Calculated properties

With SevenNet-0 (machine-learned potential), we obtain for Fe3CoPt2 (C2/m, #12) a formation energy of -0.15 eV/atom.